- m-HfO₂, Hg-for-Hf substitution, ground-state configuration in each charge state: r²SCAN (remark: not checked against measurements) lowest principal value of the elastic dipole (positive if it expands the crystal) (charge -2, Fermi level at the valence band top) 9.2 eV, middle principal value of the elastic dipole (positive if it expands the crystal) (charge -2, Fermi level at the valence band top) 13.3 eV, highest principal value of the elastic dipole (positive if it expands the crystal) (charge -2, Fermi level at the valence band top) 20.0 eV
- gaseous InMe2(NMe3), name: dimethyl(trimethylamine)indium: B2GP-PLYP-D3(BJ)//ωB97X-D3(BJ) (remark: not checked against measurements) vertical ionization energy 5.84 eV, adiabatic ionization energy 4.85 eV, vertical electron affinity 0.26 eV, adiabatic electron affinity 0.81 eV, anion vertical detachment energy 1.20 eV
- single Ru adatom at a type-A step edge (square microfacet) of Ru(0001) with every third edge atom replaced by Mg: GGA-PBEsol (remark: the same calculation in r2SCAN+rVV10 missed its lab check on metal adatoms; the adatom is metastable, as it's lower once it enters or rearranges the surface; the added element's arrangement is assumed) adsorption energy at the step's foot, from the free atom (negative if bound) -7.446 eV
- the aqueous cleavage of the Si-Si bond of SiH2(OH)-SiF3 (a cluster model of silicon) by F⁻, 3 further explicit waters, etchant at 1 mol/L, associative path: DLPNO-CCSD(T)/CBS//B3LYP-D4 plus ωB97M-V/SMD solvation (remark: this method missed its lab check; no saddle was found, so a constrained structure stands in for it; in ωB97M-V/SMD it lies below a neighboring minimum, so is no barrier from that side) Gibbs energy of the third transition state relative to the separated reactants (Si-O forms, 25 °C) 7.3 kJ/mol
- the gas-phase dissociative ionization e⁻ + BiPh → Bi + Ph⁺ + 2 e⁻: B2GP-PLYP-D3(BJ)//ωB97X-D3(BJ) (remark: not checked against measurements) thermochemical threshold energy at 0 K 10.51 eV
- ferroelectric Pca2_1 Hf₀.₅Zr₀.₅O₂(001) film sandwiched between Ti-terminated TiN(111) electrodes under short-circuit conditions, 8 cation planes thick, ordered alloy, rock-salt TiN strained to fit the film, abrupt single-domain model, polarization counted from cubic fluorite, with 1/2 O removed for each outermost cation at its top interface: PBEsol with a finer k-mesh on r²SCAN+rVV10 geometries (remark: not checked against measurements) energy difference between the polarities (polarized up minus down) 0.00 J/m²
- α-quartz SiO₂, defect pair of a Ge-for-Si substitution and interstitial O, charge +2, spin 1, about C1 symmetry, nucleus: O with 2 Si at 1.62 Å, 2.93 Å from the atom with the most spin: PBEsol on HSE06 geometries isotropic ¹⁷O hyperfine coupling a -1.77 MHz, axial ¹⁷O hyperfine coupling b (A∥ = a + 2b) -1.20 MHz, quadrupole coupling eQVzz/h of ¹⁷O -5.01 MHz, net spin on the atom (in its Voronoi cell) 0.013 electrons
- monoclinic ZrO₂, Na interstitial, Δμi = 0 for all elements, relative to the elemental phases: HSE (remark: a lower state may be missing; not checked against measurements) formation energy with Fermi level in mid gap 0.84 eV, most stable charge with Fermi level in mid gap 1 e, formation energy with Fermi level at valence band top (charge +1) -1.79 eV, formation energy with Fermi level at valence band top (charge 0) 3.23 eV
- bare anatase TiO₂ (101) slab, etch step CHF3(g) → CHF2 (on 1 O and 1 Ti) + F (on 1 Ti) (CHF3 breaking its C-F bond), periodic surface cell, 1.16 nm² in area: r²SCAN+rVV10 F-C distance at the transition state (a bond that the reaction breaks) 2.11 Å, lower bound on the transition state's imaginary frequency 321 cm-1
- melt-quenched amorphous InGaZnO₄ (quench rate 3 K/ps), O atom (bonded to 1 In and 2 Zn; 2.99 Å from the defect) at interstitial H (charge -1; as H on metal; nearest metals Zn at 1.8 Å, In at 2.0 Å, In at 2.4 Å, Ga at 2.7 Å and Ga at 2.7 Å): r²SCAN (remark: such values missed their lab check; a learned potential made the glass; usually not the lowest form at this charge) quadrupole coupling C_Q of ¹⁷O 3.62 MHz, field-gradient asymmetry η 0.50
- HfZrO4 (space group Cmmm), interstitial Ta: r²SCAN with HSE06 band edges (remark: a lower state may be missing; spin-orbit coupling matters here, and is left out; less sure for a partly filled d or f shell; the host's gap may be too narrow) transition level above valence band (0/-1) 4.45 eV, transition level below conduction band (0/-1) 0.85 eV
- non-crystalline Si₃N₄ with 4.3 surface NH₂ and 4.3 surface NH per square nanometer, reaction N-H* + MoOF4 → N-MoOF3* + HF, 1.16 nm² slab cell, gas phase at 10 Pa: transition-state theory on optB88-vdW//r²SCAN+rVV10 (remark: not checked against measurements; its edge-sharing tetrahedra may be unusually reactive; one patch of a glass that a learned potential made; the slab has a lower form; with estimated vibrations) Arrhenius activation energy of desorption of the gaseous product (250 °C) 0.47 eV, log10 of the rate constant of desorption of the gaseous product in s⁻¹ (250 °C) 9.8